cubic Sc2AlIn (Fm-3m, cubic), at the lattice parameters of Sc2ZnIn by r2SCAN+SOC -> D(E) averaged from about 0.2 eV below to about 0.2 eV above EF 0.453 states/eV per atom, mean Fermi velocity ⟨vF⟩ 2.886 10⁵ m/s
LiCaRuGa3 (R3m), +0.75% biaxial strain in the (0001) plane by HSE -> D(E) averaged from about 0.2 eV below to about 0.2 eV above EF 0.469 states/eV per atom, total energy per atom referenced to zero strain 0.924 meV/atom, half-trace of the in-plane stress tensor (compression negative) 1.049 GPa
hcp Mg (P63/mmc), -3.6% uniaxial strain along [11-20], other dimensions held by r2SCAN+D3(BJ) -> D(E) averaged from about 0.2 eV below to about 0.2 eV above EF 0.346 states/eV per atom, mean Fermi velocity ⟨vF⟩ 9.300 10⁵ m/s, direction-averaged Drude plasma frequency 7.342 eV, mean ρ0 × λ over crystal directions 10.69 10⁻¹⁶ Ω m², stress along the uniaxial loading direction (positive for tension) -3.186 GPa
tetragonal LaRhZnGe2 (I-4m2, tetragonal) by r²SCAN -> D(E) averaged from about 0.2 eV below to about 0.2 eV above EF 0.494 states/eV per atom, direction-averaged Drude plasma frequency 3.684 eV, in-plane Drude plasma frequency 3.487 eV, Drude ħω_p (c-axis component) 4.049 eV, mean ρ0 × λ over crystal directions 17.82 10⁻¹⁶ Ω m², ρλ figure of merit for basal-plane transport 20.50 10⁻¹⁶ Ω m²